bare Ru(0001) surface, reaction Hf(NEtMe)4 → C12H31HfN4* + H* (by C-H scission; Hf(NEtMe)4 = tetrakis(ethylmethylamido)hafnium) at a full inhibitor layer of bis(dimethylamino)dimethylsilane (bound by SiMe2(NMe2)2 → SiC6H17N2* + ½ H2; 1.9 per nm²), surface cell area 1.57 nm² by r²SCAN+rVV10 (remark: not checked against measurements; the inhibitors move aside, over an unknown barrier) => transition-state energy relative to the separated reactants 0.42 eV, activation barrier from the adsorbed state 1.25 eV, change in transition-state energy due to the inhibitor (inhibited − uninhibited, most favorable site on each) 3.88 eV, reaction energy before product desorption, relative to the separated reactants -0.38 eV
bare Cu(111), reaction [C8H17S]* + HfCl4 → Cl* + [C8H17S]HfCl3 at a full inhibitor layer of 1-octanethiol (bound by OctSH → C8H17S* + ½ H2; 6.1 per nm²), less one molecule per cell,, 1.48 nm² cell by optB88-vdW//r²SCAN+rVV10 (remark: not checked against measurements; from a constrained structure, not a true saddle; the products lie above the transition state; the top may be a constrained point on the way into the layer) => transition-state energy relative to the separated reactants 0.73 eV
a-SiO2 (4.1 OH/nm²), reaction O-H* + Ru(dmbd)(CO)3 → O-Ru(CO)3(dmbd·H)* (Ru(dmbd)(CO)3 = tricarbonyl(2,3-dimethylbutadiene)ruthenium) at a full inhibitor layer of bis(dimethylamino)dimethylsilane (bound by SiMe2(NMe2)2 + H* → SiC4H12N* + C2H7N; 2.1 per nm²), surface cell area 1.45 nm² by optB88-vdW//r²SCAN+rVV10 (remark: not checked against measurements; one patch of a glass that a learned potential made; the slab has a lower form) => transition-state energy relative to the separated reactants 1.72 eV, activation barrier from the adsorbed state 2.74 eV, reaction energy before product desorption, relative to the separated reactants 0.26 eV
bare W(110), reaction HfCp(NMe2)3 → Hf(C5H5)(NMe2)2* + NMe2* (HfCp(NMe2)3 = (cyclopentadienyl)tris(dimethylamido)hafnium) at a full inhibitor layer of 2,2,6,6-tetramethyl-3,5-heptanedione (enol) (bound by Hthd → C11H19O2* + ½ H2; 1.3 per nm²), 1.48 nm² cell by r²SCAN+rVV10 (remark: not checked against measurements; from a constrained structure, not a true saddle; the inhibitors move aside, over an unknown barrier) => transition-state energy relative to the separated reactants 2.58 eV, activation barrier from the adsorbed state 3.37 eV, change in transition-state energy due to the inhibitor (inhibited − uninhibited, most favorable site on each) 5.55 eV
amorphous Si3N4 with 4.3×10¹⁴ cm⁻² NH2 and 4.3×10¹⁴ cm⁻² NH, reaction Ru(chd)(CO)3 → RuC9H8O3(NH2)* (in which the surface's Si-N bond parts, with what it took from the surface in brackets; Ru(chd)(CO)3 = tricarbonyl(1,3-cyclohexadiene)ruthenium) at a full inhibitor layer of acetic acid (bound by AcOH + NH2* → C2H3O2* + NH3; 4.3 per nm²), less one molecule per cell,, surface cell area 1.16 nm² by r²SCAN+rVV10 (remark: not checked against measurements; its edge-sharing tetrahedra may be unusually reactive; one patch of a glass that a learned potential made; the slab has a lower form) => transition-state energy relative to the separated reactants 0.58 eV, activation barrier from the adsorbed state 1.38 eV, change in transition-state energy due to the inhibitor (inhibited − uninhibited, most favorable site on each) -0.35 eV, reaction energy before product desorption, relative to the separated reactants -0.89 eV
non-crystalline Al2O3, reaction Al-O + H2O → Al-OH + H-O of one molecule with one Al-O bond, attack at the Al of one AlO5 unit, 1.78 Å bond taken as typical, leaving O shared by 3 Al at 129° and 136° to this bond by r²SCAN on r²SCAN+rVV10 geometries (remark: barely checked against measurements; a learned potential made the glass; other bonds change too; probably about 0.2 eV too low, to judge by coupled cluster on molecules; the search is unsure in glasses with a metal; the attacked bond doesn't fully break; a higher saddle may lie on the way) => saddle-point energy (isolated molecule + pristine glass taken as zero) 1.82 eV